Simulation summary

Formula & System & Method & Remark & Result \\
\hline
amorphous Si₀.₈₈Zr₀.₁₂O₀.₄₁₂N₁.₀₅₉ & - & r2SCAN+rVV10 & a learned potential made the glass; this method failed its lab check; its conductivities tend to be low & κAF at 100 K 0.419 W/(m·K); κAF at 150 K 0.658 W/(m·K); κAF at 200 K 0.845 W/(m·K); κAF at 250 K 0.987 W/(m·K); κAF at 400 K 1.24 W/(m·K); κAF at 500 K 1.34 W/(m·K) \\
amorphous AlN & electrons trapped by the film itself, mean over sites & r²SCAN & the same calculation in HSE06 failed its lab check in oxides; a learned potential made the glass & acceptor ionization energy (1−/0) 2.66 eV; (2−/1−) CTL above the VBM 2.58 eV; (2−/0) CTL above the VBM 2.62 eV \\